Simulation summary

| formula | symmetry | system | method | remark | result |
|---|---|---|---|---|---|
| C | Fd-3m | B migration by the interstitial mechanism, path: the lowest for long-range travel, charge +1 | r2SCAN meta-GGA | a rival form or path lies close; this method missed its lab check | migration barrier at a hydrostatic volume change of -1.5% 0.718 eV; migration barrier at a hydrostatic volume change of +1.5% 0.830 eV; migration barrier at -2% biaxial strain in the (001) plane in the most favourable orientation 1.017 eV; migration barrier at +2% biaxial strain in the (001) plane in the most favourable orientation 0.916 eV; migration barrier at -1% strain under uniaxial stress along [110] in the most favourable orientation 0.718 eV; migration barrier at +1% strain under uniaxial stress along [110] in the most favourable orientation 0.757 eV |
| baddeleyite (zirconium dioxide) | - | tungsten diffusing interstitially, path: the lowest for long-range travel along one line, charge +2 | r2SCAN meta-GGA | a rival form or path lies close; a doubtful electronic state; not checked against measurements | migration barrier at a hydrostatic volume change of -1.5% 2.952 eV; migration barrier at a hydrostatic volume change of +1.5% 2.855 eV; migration barrier at -2% biaxial strain in the (001) plane 3.338 eV; migration barrier at +2% biaxial strain in the (001) plane 2.527 eV; migration barrier at -1% strain under uniaxial stress along [100] 2.900 eV; migration barrier at +1% strain under uniaxial stress along [100] 2.915 eV |
| cubic indium(III) oxide | - | calcium diffusing interstitially, path: the lowest for long-range travel, charge +2 | r2SCAN meta-GGA | a rival form or path lies close; not checked against measurements | migration barrier at a hydrostatic volume change of -1.5% 1.508 eV; migration barrier at a hydrostatic volume change of +1.5% 1.317 eV; migration barrier at -2% biaxial strain in the (001) plane in the most favourable orientation 1.360 eV; migration barrier at +2% biaxial strain in the (001) plane in the most favourable orientation 1.109 eV; migration barrier at -1% strain under uniaxial stress along [110] in the most favourable orientation 1.359 eV; migration barrier at +1% strain under uniaxial stress along [110] in the most favourable orientation 1.289 eV |
| wurtzite AlN | P63mc | Zn migration by the vacancy mechanism, path: the lowest for long-range travel within one plane, on Al's site, paired with a vacancy of Al, charge -4 | r2SCAN meta-GGA | the pair may not be bound; a rival form or path lies close; not checked against measurements | migration barrier at a hydrostatic volume change of -1.5% 2.344 eV; migration barrier at a hydrostatic volume change of +1.5% 2.415 eV; migration barrier at -2% biaxial strain in the (001) plane 2.213 eV; migration barrier at +2% biaxial strain in the (001) plane 2.557 eV; migration barrier at -1% strain under uniaxial stress along [100] in the most favourable orientation 2.249 eV; migration barrier at +1% strain under uniaxial stress along [100] in the most favourable orientation 2.341 eV |